Computed values

We ran r²SCAN on P migration by the interstitial mechanism in TaN (P-6m2) (at rest P takes a site of N and pushes that atom out, at the highest saddle for diffusion within the (001) plane, P next to 3 N and 3 Ta) and found that its minimum P-N distance is 1.83 Å, its minimum P-Ta distance is 2.23 Å, its distance between the P atom and the closest N site of the perfect lattice is 1.55 Å and its P hop length is 1.37 Å.